Within r2SCAN+rVV10, the reaction Al (adatom) + As (top layer) → Al (top layer) + As (adatom) (incorporation of an adatom) on clean Si(001)-2×1 whose outermost atomic layer is As (2.36 nm² simulation cell) is found to have a mean length of the bonds between the aluminum adatom and neighbouring substrate atoms of 2.73 Å and a bond length averaged over the top-layer Al atom's bonds to the host lattice of 2.54 Å.

The reaction Al (adatom) + Si (top layer) → Al (top layer) + Si (adatom) (incorporation of an adatom) on clean (001) surface of silicon with 2×1 periodicity (2.36 nm² simulation cell) was studied in r2SCAN+rVV10, where its mean length of the bonds between the aluminum adatom and neighbouring substrate atoms equals 2.57 Å and its bond length averaged over the top-layer Al atom's bonds to the host lattice equals 2.41 Å.

A neutral Al atom on Si's site in clean Si(001)-2×1 whose outermost atomic layer is Sb (2.36 nm² simulation cell) was studied in r2SCAN+rVV10 (remark: includes a rearrangement of the surface), where its mean length of the Al atom's bonds to the host (in the third atomic layer (under a dimer row)) equals 2.42 Å.

Within r2SCAN+rVV10, the reaction Al (adatom) + Ga (top layer) → Al (top layer) + Ga (adatom) (incorporation of an adatom) on clean (10-10)-oriented GaN surface (1.32 nm² simulation cell) is found to have a mean length of the bonds between the aluminum adatom and neighbouring substrate atoms of 2.67 Å and a bond length averaged over the top-layer Al atom's bonds to the host lattice of 1.82 Å.

A neutral Al atom on Si's site in clean Si(001)-2×1 capped by two atomic layers of Ge (2.36 nm² simulation cell) was studied in r2SCAN+rVV10, where its mean length of the Al atom's bonds to the host (in the third atomic layer (between the dimer rows)) equals 2.45 Å, its mean length of the Al atom's bonds to the host (in the fourth atomic layer (between the dimer rows)) equals 2.44 Å, its mean length of the Al atom's bonds to the host (in the fourth atomic layer (under a dimer row)) equals 2.44 Å, its d_avg of the Al–host bonds with Al in atomic layer 6 equals 2.42 Å and its mean length of the Al atom's bonds to the host (in the ninth atomic layer) equals 2.42 Å.

Within r2SCAN+rVV10, the reaction Al (adatom) + In (top layer) → Al (top layer) + In (adatom) (incorporation of an adatom) on adsorbate-free InP(110) (computational cell spanning 1.47 nm^2) is found to have a mean length of the Al atom's bonds to the host (as an adatom) of 2.73 Å and a mean length of the Al atom's bonds to the host (in the top layer) of 2.32 Å.

A neutral Al atom on Si's site in H-covered (000-1) face of 4H-SiC (0.98 nm² simulation cell) was studied in r2SCAN+rVV10, where its ⟨d(Al–host)⟩ for Al in atomic layer 2 equals 1.98 Å, its mean length of the Al atom's bonds to the host (in the fourth atomic layer) equals 1.98 Å and its d_avg of the Al–host bonds with Al in atomic layer 6 equals 1.98 Å.